Calculated properties

Compound  Space group  Functional  Result  measured
Sc3Zn3Ga2  Cmcm  r2SCAN  ε1 at 633 nm -4.5; ε2 at 633 nm 15  -
RbNpI4  P-1  r²SCAN+rVV10  formation enthalpy -1.46 eV per atom  -
CsMgPuSe3  Cmcm  r²SCAN+rVV10  net magnetization 0.00 μB/atom  -
cesium hexabromobismuthate(III)  P4_2/m  r²SCAN+rVV10  energy above the convex hull 0.0 meV per atom; cohesive energy 3.01 eV per atom; theoretical density 4.70 g/cm3; formation energy with SOC -1.593 eV per atom  -
Ba3Pd3Cu  C2/m  r2SCAN  Ba 5d partial density of states at the Fermi level per eV per Ba atom 0.37; Pd 4d partial density of states at the Fermi level per eV per Pd atom 0.087; Cu 3d partial density of states at the Fermi level per eV per Cu atom 0.072  -
Fe14GaGe  Cmmm  r2SCAN  local magnetic moment on Ga -0.12 μ_B; local magnetic moment on Ge -0.11 μ_B  -
Zr6CoSn2  P-62m  r2SCAN  electron occupation of the 4d subshell per zirconium atom 3.1; Zr 4d-band center vs. EF (occupied states) -1.52 eV; electron occupation of the 3d subshell per cobalt atom 7.9; Co 3d-band center vs. EF (occupied states) -1.99 eV; electron occupation of the 5s subshell per tin atom 1.3; Sn 5s-band center vs. EF (occupied states) -7.84 eV  -
antifluorite rubidium telluride  -  GW (G₀W₀@r²SCAN)  computed lowest direct bandgap 3.90 eV; quasiparticle residue at the top of the valence band 0.77; QP weight at the CBM 0.83; computed energy gap including spin-orbit interaction 3.53 eV; computed minimum direct band gap with spin-orbit coupling 3.71 eV  Rb2Te (phase not stated): band gap = 3.3 eV
SrScS2F  P4/mmm  r2SCAN  shortest Sc–F bond length 2.03 angstrom; shortest Sc–S bond length 2.52 angstrom; shortest Sr–S bond length 3.24 angstrom  -
LaMgZnIn2  I-4m2  r2SCAN  elastic stiffness constant C11 95.0 GPa; elastic stiffness constant C12 39.0 GPa; elastic stiffness constant C13 38.3 GPa; elastic stiffness constant C33 96.5 GPa; elastic stiffness constant C44 39.8 GPa; elastic stiffness constant C66 38.0 GPa  -
Cs2CaPuI6  Fm-3m  r²SCAN+rVV10  net magnetization 0.60 μB/atom  -
SrTi2O5  C2  HSE06  computed lowest direct bandgap 4.18 eV; computed energy gap including spin-orbit interaction 3.55 eV  -